{"formula": "H6Mg2Ru", "sg": "Fm-3m", "xc": "DFT-PBEsol", "calculated minimum vertical band gap [eV]": 2.978}
{"formula": "Ti2W", "sg": "I4/mmm", "case": "+1.5% equibiaxial strain in (001)", "xc": "DFT-r2SCAN", "remark": "doubtful", "maximum first-shell bond length around titanium [Å]": 3.271}
{"formula": "sulphur (S)", "sg": "Cmcm", "xc": "HSE06+D3", "lowest ω_opt(Γ) (< 0 if imaginary) [cm-1]": -79.60}
{"formula": "Br2Cl4PdSe2", "sg": "P-1", "case": "under 2 GPa pressure", "xc": "PET-OMAD-S+D3(BJ) (machine-learned potential)", "atomic volume [A^3/atom]": 23}